Simulation summary

| Formula | System | Theory | Remark | Result |
|---|---|---|---|---|
| α-cristobalite SiO₂(101) slab bearing 4.9 single silanols (≡Si-OH) per square nanometer of surface | band of the O-H stretch of weakly hydrogen-bonded OH bonded to Si (the lower in wavenumber of 2 such; one mode per cell) at the reacting site before the step O-H* + SiH3(NiPr2) → O-SiH3* + HNiPr2, simulation cell of 1.6 nm² | r2SCAN+rVV10 | such values missed their lab check in r2SCAN+rVV10 | ν̃_harm 3697 cm⁻¹; harmonic wavenumber ν̃ of the deuterated analogue (D instead of H) 2693 cm⁻¹ |
| clean (111) surface of iridium | band of the antisymmetric C-H stretch of CH2 bonded to C and Ir (one mode per cell) at the reacting site before the step ZnEt* → Zn* + Et* (earlier: ZnEt2 dissociates at its bond to Et), simulation cell of 1.0 nm² | rev-vdW-DF2 | such values missed their lab check in r2SCAN+rVV10 | ν̃_harm 2979 cm⁻¹ |